Formula, System, Method, Remark, E_ads of the molecule (negative = bound) [eV]
pristine W(110), "tetrakis(dimethylamido)zirconium adsorbed on a full inhibitor layer of aniline (bound by aniline → C6H6N* + ½ H2; 2.7 per nm²), less one molecule per cell,, simulation cell cross-section 1.48 nm²", optB88-vdW//r2SCAN+rVV10, not checked against measurements; its electronic state is in doubt, -1.13
amorphous HfO2 with 6.7 OH per nm², "tetrakis(dimethylamido)hafnium adsorbed on a full inhibitor layer of benzoic acid (bound by PhCOOH + OH* → C7H5O2* + H2O; 5.0 per nm²), 1.19 nm² cell", optB88-vdW//r2SCAN+rVV10, not checked against measurements; one patch of a glass that a learned potential made, -1.01
pristine Cu(111), "bis(2,4-dimethylpentadienyl)ruthenium adsorbed, simulation cell cross-section 1.48 nm²", rev-vdW-DF2//r2SCAN+rVV10, this method missed its lab check on desorption, -0.84
"methylated amorphous SiO2 (a model of SiOCH), with 2.8 Si-CH3 and 1.4 OH per nm²", "bis(hexafluoroacetylacetonato)copper adsorbed, 2.90 nm² cell", r2SCAN+rVV10, not checked against measurements; one patch of a glass that a learned potential made; the slab may have a lower form, -1.28